Computed values

Calculations on thortveitite (Sc2Si2O7) (C2/m) (at p = 10 GPa) with HLE17 yield a hole eff. mass (directional harmonic avg.) of 3.283 m_0. With DFT-r2SCAN, we obtain for double perovskite Sr2NiWO6 (I4/m) (+2% [001] uniaxial strain) (remark: doubtful) a hole eff. mass (directional harmonic avg.) of 0.768 m_0. With DFT-r2SCAN, we obtain for Ba4N2BrI (R-3m) a hole eff. mass (directional harmonic avg.) of 1.608 m_0. With r²SCAN+D3(BJ), we obtain for C2H4N2Se2 (P21/c) (remark: doubtful) a hole eff. mass (directional harmonic avg.) of 1.279 m_0. With DFT-PBEsol, we obtain for ordered Rb0.25Li0.75InH (Pm) (remark: doubtful: the gap is so narrow that the bands may be inverted) a hole eff. mass (directional harmonic avg.) of 0.075 m_0. With r²SCAN+D3(BJ), we obtain for C20H16Br2 (P-1) (at 3 GPa) (remark: doubtful) a hole eff. mass (directional harmonic avg.) of 2.475 m_0. Calculations on NaLiTa2S4 (P-3m1) with DFT-r2SCAN yield a hole eff. mass (directional harmonic avg.) of 0.574 m_0, an arithmetic mean of the Voigt and Reuss shear moduli of 61.37 GPa, a Young's modulus E in the Hill approximation of 149.9 GPa, a c11 of 204.4 GPa and a c12 of 54.63 GPa. Calculations on silver aluminum fluoride (Ag2AlF5) (Immm) with DFT-PBEsol (remark: doubtful) yield a hole eff. mass (directional harmonic avg.) of 4.169 m_0. With r²SCAN+D3(BJ), we obtain for Ga2STe2 (Imm2) a hole eff. mass (directional harmonic avg.) of 0.449 m_0. Calculations on CdAlInS2Te2 (C2) with DFT-r2SCAN yield a hole eff. mass (directional harmonic avg.) of 0.399 m_0. With DFT-r2SCAN, we obtain for Cd3BeS2Te2 (Pm) a hole eff. mass (directional harmonic avg.) of 0.304 m_0. With MS1, we obtain for LaSiO (R-3m) a hole eff. mass (directional harmonic avg.) of 1.432 m_0 and a median energy of optical excitations of 3.900 eV.